{"compound": "Ni3 S8 Ta2", "space_group": "Pbam", "method": "r²SCAN", "magnetic moment [μB/atom]": 0.00}
{"compound": "B2 Fe2 Ta1", "space_group": "I4/mmm", "method": "r²SCAN", "remark": "the magnetic order is undecided", "magnetic moment [μB/atom]": 0.86}
{"compound": "Co7 Mn9", "space_group": "Pm-3m", "method": "r²SCAN", "magnetic moment [μB/atom]": 1.89}
{"compound": "Chevrel-phase TlMo6S8", "method": "r²SCAN", "remark": "the magnetic order is undecided", "magnetic moment [μB/atom]": 0.07}
{"compound": "Na2 O2 Sr1", "space_group": "P-3m1", "method": "r2SCAN+rVV10", "magnetic moment [μB/atom]": 0.00}
{"compound": "Pt2MnSi", "space_group": "Cmcm", "method": "r²SCAN", "remark": "the magnetic order is undecided", "magnetic moment [μB/atom]": 1.05}
{"compound": "Pd2 Te2 Y5", "space_group": "Cmce", "method": "r²SCAN", "remark": "the magnetic order is undecided", "magnetic moment [μB/atom]": 0.05}
{"compound": "CuPt-ordered InGaP2", "method": "r2SCAN+rVV10", "magnetic moment [μB/atom]": 0.00}
{"compound": "Au1 Cd2 K1", "space_group": "Cmcm", "method": "r²SCAN", "magnetic moment [μB/atom]": 0.00}
{"compound": "Sr3Pd4Sb4", "space_group": "Immm", "method": "r2SCAN+rVV10", "magnetic moment [μB/atom]": 0.00}
{"compound": "Ni2 O9 V4", "space_group": "P-3c1", "method": "HSE", "magnetic moment [μB/atom]": 0.00}
{"compound": "B2 Lu1 Ru3", "space_group": "P6/mmm", "method": "r²SCAN", "magnetic moment [μB/atom]": 0.00}
{"compound": "Ca2GdRuO6", "space_group": "C2/m", "method": "r2SCAN+rVV10", "magnetic moment [μB/atom]": 0.00}
{"compound": "Al1 Sb1 Ti6", "space_group": "Pm-3", "method": "r²SCAN", "magnetic moment [μB/atom]": 0.88}
{"compound": "Dy1 K1 Se2", "space_group": "R-3m", "method": "r2SCAN+rVV10", "remark": "4f moments left out", "magnetic moment [μB/atom]": 0.00}
{"compound": "hafnium ditelluride", "space_group": "P-3m1", "method": "vdW-DF3-opt2", "magnetic moment [μB/atom]": 0.00}